First-principles data

HfZrSe4, 2D sheet / HSEsol / calculated VBM–CBM gap: 0.99 eV
Ge2Sn3SiN8 (Pm, #6), +1.5% biaxial strain in the (100) plane / DFT-PBE / cell volume per atom: 14.7 Å³/atom